Computed values

RaThN2 (No. 194) by r²SCAN => Bader partial charge averaged over Ra sites 1.33 e, Bader partial charge averaged over Th sites 2.36 e, Bader partial charge averaged over N sites -1.85 e